DFT results

Task: estimate the DFT-r2SCAN result for a neutral In vacancy (next to 6 Ag and 6 In) in Au3Ag7In2 (P3m1) (48-atom cell, from the pure elements) (remark: doubtful).
Answer: E<sub>form</sub> -0.17 eV

Task: estimate the r²SCAN+SOC result for the (101) surface of Rh2Pt (I4/mmm) (10.5 Å film).
Answer: work function φ 4.84 eV

Task: estimate the DFT-r2SCAN result for the (101) surface plane of PtAuSn<sub>4</sub> (P4/mmm) (film thickness 3.8 Å).
Answer: work function φ 4.36 eV

Task: estimate the SOGGA result for an Au-on-Tl substitution in YPdTl (P31m) (1 out of 9).
Answer: mean density of states in a window of roughly ±0.4 eV centred on E<sub>F</sub> 0.631 states/eV per atom

Task: estimate the r²SCAN+SOC result for the (110) surface plane of Au<sub>3</sub>Cu<sub>2</sub>Ge (P4/mmm) (film thickness 8.8 Å).
Answer: calculated bandgap energy 0.00 eV

Task: estimate the mBEEF result for the (001) surface of Ru2Ni (Cmcm) (10.5 Å film) (remark: doubtful: it includes the strain energy of another functional's geometry).
Answer: surface energy per unit area 2.38 J/m²

Q: What does DFT-PBEsol give for MnCo<sub>4</sub>Ni<sub>4</sub> (I4/mmm)?
A: The cell parameter a is 7.407 Å, the unit-cell parameter c is 3.476 Å, the crystallographic density D<sub>x</sub> is 9.150 g cm⁻³, the average nearest-neighbor distance is 2.413 Å and the shortest interatomic distance is 2.378 Å.

Q: What does BEEF-vdW give for the (100) surface plane of PdCuGa (I4mm) (film thickness 6.2 Å)?
A: The mean density of states in a window of roughly ±0.2 eV centred on E<sub>F</sub> is 0.470 states/eV per atom.